Formula; Space group; System; Theory; Remark; Result
a free-standing (-111) film of 6 cation layers cut from monoclinic (P21/c) ZrO2; -; bare, doped with 1 Al for Zr and 1 F for O per 44 Å² cell, dopants in the middle layers; r2SCAN on r2SCAN+rVV10 geometries; not checked against measurements; "solution energy per aluminum atom, corundum and HF in, monoclinic ZrO₂ and H₂O out 0.447 eV per Al; absolute change in vacuum-level offset upon doping 0.04 eV"
hexagonal La₂O₃; -; germanium dopant on a lanthanum site, M_tot = 0 μ_B at q = -1, M_tot = 1 μ_B at q = -2; HISS; one charge is never the lowest (negative U); "mass-weighted lattice relaxation ΔQ between the -1 and -2 charge states 7.70 amu^½ Å; maximum atomic displacement between charge states -1 and -2 0.88 Å"
Mn on the Si site at the coincidence interface between tetragonal MoSi₂(110) and Ti-terminated TiN(111); -; substituting on the most open Si site, one solute atom per 0.71 nm², matched at 4:9 surface cells, rotated by 0.1°, TiN strained by 0.9% and 0.6%; DFT (r2SCAN); "not checked against measurements; an idealized interface, with no sites tried inside the TiN"; solute segregation energy, referenced to a substitutional site in bulk MoSi₂ (negative values favour segregation) -0.32 eV
4H-SiC(0001̄):H (1 ML H on the top C layer) after substitution of 3.1 H nm⁻² by Cl; -; A = 0.98 nm² per surface cell; r2SCAN+rVV10; "from a provisional projection; on the hexagonally stacked one of this polytype's two terraces"; "baseline mean ICOHP per surviving C–Si back bond, prior to modification, surface C that goes on to bond 1 added Cl -7.27 eV; avg. ICOHP (C–Si back bonds, intact), after modification, surface C bound to 1 added Cl -7.15 eV"
a-Si₃N₄ surface model with 4.3 NH₂ sites and 4.3 NH sites per nm²; -; etch step (*N)2(*NH)SiF + HF(g) → (*N)(*NH)SiF2 + *NH (HF breaking the Si-N back bond (to *N)), 1.16 nm² slab cell, reaction at the Si with starting bonds of 1.61 Å to F and 1.70, 1.78 and 1.82 Å to N, of which the 1.78 Å one is cleaved; transition-state theory on rev-vdW-DF2//r2SCAN+rVV10; "r2SCAN+rVV10 missed its lab check on barriers; a higher saddle may lie on the way; a proton is already shared or passed in the adsorbed state; its edge-sharing tetrahedra may be unusually reactive; one patch of a glass that a learned potential made; one site of one small amorphous model; the surface is metastable, as it has a lower form"; "log10 of the forward rate constant (s⁻¹) at 25 °C, starting from the adsorbed reactant -11.6; log10 of the forward rate constant (s⁻¹) at 250 °C, starting from the adsorbed reactant -1.1; log10 of the forward rate constant (s⁻¹) at 600 °C, starting from the adsorbed reactant 4.5"
fluorine-doped TiO₂ in the anatase (I41/amd) structure (F on 0.781% of O sites, 4.6×10²⁰ F atoms per cm³); -; periodic charge-neutral doping, pristine r2SCAN lattice constants, SOC not included; DFT (r2SCAN); not checked against measurements; "v_doped/v_undoped (band velocity at the Fermi surface, supercell folding corrected) 0.98; spectral weight retained by the unfolded band at EF 99 %; F character of the band at the Fermi surface 0.0 %; host band weight on the substitution site before doping (at the Fermi surface) 0.0 %"
SiCl₄ adsorbate on tetragonal WSi₂(112) (Si termination) precovered with CO at 9.6 nm⁻²; -; lateral cell area: 1.24 nm²; optB88-vdW//rev-vdW-DF2; "the same calculation in rev-vdW-DF2 missed its lab check on clean surfaces; the surface itself rearranges; the layer rearranges into a lower form than its reference; the layer has a lower arrangement that the search missed; the search may have missed a lower arrangement of the layer; may include a further rebuilding of the surface; the layer is metastable"; "adsorbate binding energy (negative = attractive) -0.59 eV; adsorption energy difference from the bare surface (positive if weaker) -0.07 eV"
tetragonal (P42/nmc) HfO2 with Mg on 6.25% of the cation sites and W on 6.25% of the cation sites; -; stress-free, one quasi-random Hf28Mg2W2O64 cell; r2SCAN+rVV10; the tetragonal cell is distorted, and is tetragonal only on average; "crystallographic density 10.053 g/cm³; effective frequency of the polar phonons 207 1/cm"
gaseous RhCl(PF3)2; -; 10 Pa diluted in 100 Pa N₂; unimolecular rate theory on r2SCAN-D4//PBE0-D3(BJ); "the same calculation in ωB97M-V missed its lab check on main-group rates; faster routes may be missing; the program warned about an electronic state"; "log10 of the upper-bound overall first-order rate of one-step unimolecular decomposition in s⁻¹ at 100 °C -14.3; log10 of the upper-bound overall first-order rate of one-step unimolecular decomposition in s⁻¹ at 200 °C -7.0; log10 of the upper-bound overall first-order rate of one-step unimolecular decomposition in s⁻¹ at 300 °C -2.3; log10 of the upper-bound overall first-order rate of one-step unimolecular decomposition in s⁻¹ at 400 °C 1.1"
(111)-oriented aluminum with 3.6 × 10¹⁴ bromine atoms/cm² added to its bare surface; -; recoil ejection of AlBr from the surface, AlBr with its shared ligands kicked outward normal to the surface, its Al bonded to 9 surface Al atoms and its Br atoms making 1 bonds to surface Al, Al 2.66 Å under the uppermost atom, 0.83 nm², 0 K, one run at 3.212 eV recoil; r2SCAN molecular dynamics; -; "potential energy change at 23.01 fs 0.26 eV; potential energy change at 44.76 fs 0.48 eV; potential energy change at 70.07 fs 0.85 eV; potential energy change at 97.34 fs 1.23 eV; potential energy change at 132.4 fs 1.90 eV; potential energy change at 183.05 fs 2.25 eV"
HfSiO4; I41/amd; Fe on Hf's site, charge +1, spin 7/2, about C1 symmetry, nucleus: Hf with 8 O at 2.06 to 2.30 Å, 3.84 Å from the atom with the most spin; DD-PBE0 on HSE06 geometries; -; site spin magnetisation (Voronoi-cell integration) -0.011 electrons
uncovered (110) surface of SnO₂ with the rutile structure; -; ordered monolayer of the amine C4H11N (R-NH2 → RNH2*, R = butyl); rev-vdW-DF2; "not checked against measurements; sensitive to the slab's thickness; a small difference, which magnifies errors"; differential reaction energy per molecule from 2.33 to 3.11 molecules/nm² (negative = favorable) -1.7 eV